crystal & case & theory & remark & result \\
\hline
a-SiO$_{2}$ with an OH site density of 4.1 sites/nm² & reaction O-H* + Hf(NMe2)4 → O-Hf(NMe2)3* + HNMe2 (Hf(NMe2)4 = tetrakis(dimethylamido)hafnium) at a full inhibitor layer of 1,2,4-triazole (bound by triazole + OH* → C2H2N3* + H2O; 3.4 per nm²), lateral cell area: 1.45 nm² & optB88-vdW//r2SCAN+rVV10 & not checked against measurements; one patch of a glass that a learned potential made; other bonds change too; the slab has a lower form & reaction energy from the separated reactants to the adsorbed products -2.06 eV; reaction energy to the fully separated products, referenced to the separated reactants -1.47 eV \\
N in place of one Al atom in the top plane of the Al/Ni-terminated NiAl(110) surface & N relaxes off the site & BEEF-vdW on rescaled rev-vdW-DF2 geometries & the same calculation in rev-vdW-DF2 missed its lab check on pure metals & E$_{form}$(N_Al) with respect to NH$_{3}$(g) − 3/2 H$_{2}$(g) and solid Al 2.87 eV; ΔE$_{seg}$ (this site minus the equivalent site at 4.2 Å depth) -1.57 eV \\